First-principles data

| crystal | case | functional | remark | result |
|---|---|---|---|---|
| vacancy-compensated Al-doped Pca2₁ HfO2, Al on 12.5% of cation sites and vacancies on 3.12% of O sites | (111) film, in-plane biaxial strain 0%, a single quasi-random Hf28Al4O62 configuration | HSE06 on r2SCAN+rVV10 geometries | not checked against measurements; a more distorted form of the stress-free polar phase is lower | theoretical band gap (counting any defect levels) 5.51 eV |
| wurtzite-structure AlN with 33.3% of its cation sites occupied by Sc | (0001) film, equibiaxial strain -2%, one SQS realization (Al32Sc16N48), lowest unconstrained path found for polarization switching in 48 f.u. | HSE06 on r2SCAN+rVV10 geometries | - | theoretical band gap (at the transition state) 4.57 eV |
| (110) superlattice composed of the perovskites SrTiO3 and CaHfO3 | 1 and 1 cation planes in turn, stress-free, space group Ccc2 | HSE06 on r2SCAN+rVV10 geometries | not checked against measurements | theoretical band gap 4.73 eV |
| 180° ferroelectric domain wall lying in the (10-10) plane of wurtzite BeO | IDB* zigzag inversion domain boundary, -4% biaxial strain perpendicular to the c axis | r2SCAN+rVV10 | not checked against measurements; small changes of the gap are unreliable | theoretical band gap (of a single domain, on the supercell's k-mesh) 9.02 eV; theoretical band gap (with the walls, on the supercell's k-mesh) 9.05 eV; valence band edge relative to a single domain's -0.03 eV; conduction band edge relative to a single domain's 0.00 eV |
| Al-doped zinc-blende Ga0.75Sc0.25N (33.3% of cations replaced) | zero pressure, one Ga20Al16Sc12N48 SQS | r2SCAN+rVV10 | the same calculation in HSE06 missed its lab check | theoretical band gap (counting any defect levels) 3.34 eV |
| Pca2₁ ZrO2 with 6.25% C on the cation sites | zero pressure, one Zr30C2O64 SQS | r²SCAN | not checked against measurements | theoretical band gap (counting any defect levels) 4.16 eV |
| parallel heterobilayer of PtSe2 on GaSe with AbbA CaB stacking | stacking written from the bottom layer up, anion sites capitalized, lattice mismatch fully accommodated by strain | HSE06 on r2SCAN+rVV10 geometries | not checked against measurements | theoretical band gap 1.74 eV |
| perovskite SrHfO3 | (001) film at +3% biaxial strain, space group Pnma | DD-PBE0 on r2SCAN+rVV10 geometries | not checked against measurements | theoretical band gap 6.09 eV |
| Sn-substituted ZrO2 with the tetragonal P42/nmc structure and an Sn cation fraction of 37.5% | zero pressure, one Zr20Sn12O64 SQS | r2SCAN+rVV10 | not checked against measurements | theoretical band gap (counting any defect levels) 3.89 eV |
| rutile TiO2 with 2 Ti replaced by Al and 1 oxygen vacancy in a supercell of 16 formula units | lowest-energy configuration found, (101) film under -2% biaxial strain, space group P1 | HSE06 on r2SCAN+rVV10 geometries | not checked against measurements; the rutile cell can't hold a distortion that may lower it; for one orientation of the dopants | theoretical band gap 3.54 eV |
| m-Hf0.5Zr0.5O2 (space group P21/c) with substitutional Al at 6.25% and Sc at 6.25% of cation sites plus charge-compensating vacancies at 3.12% of O sites | zero pressure, one Hf14Zr14Al2Sc2O62 SQS | GGA-PBEsol | not checked against measurements | theoretical band gap (counting any defect levels) 3.63 eV |
| Si-substituted Hf0.5Zr0.5O2 with the tetragonal P42/nmc structure and an Si cation fraction of 6.25% | in-plane cell vectors of the polar phase's (111) plane scaled by -2% biaxial strain, own orientation of lowest energy, one special quasi-random Hf15Zr15Si2O64 cell | GGA-PBEsol | not checked against measurements; the tetragonal cell is distorted, and is tetragonal only on average | theoretical band gap (counting any defect levels) 4.15 eV |
| Al,Ti-codoped polar orthorhombic (Pca2_1) HfO2 with Al on 6.25% and Ti on 3.12% of the cation sites and compensating vacancies on 1.56% of the O sites | zero pressure, one Hf29Al2TiO63 SQS | HSE06 on r2SCAN+rVV10 geometries | not checked against measurements | theoretical band gap (counting any defect levels) 5.03 eV |
| o-HfO2 (Pca2₁, polar) | (101) film, +2% epitaxial strain | r2SCAN+rVV10 | not checked against measurements | theoretical band gap 4.90 eV |
| wurtzite-structure BeO with 41.7% of its cation sites occupied by Mg | zero pressure, one Be28Mg20O48 SQS | LDA | the same calculation in HSE06 missed its lab check | theoretical band gap (counting any defect levels) 4.95 eV |
| rock salt Al0.75Sc0.25N with Mg on 18.8% of the cation sites and compensating vacancies on 6.25% of the N sites | stress-free, one quasi-random Al27Sc12Mg9N45 cell | r2SCAN+rVV10 | the same calculation in HSE06 missed its lab check | theoretical band gap (counting any defect levels) 1.41 eV |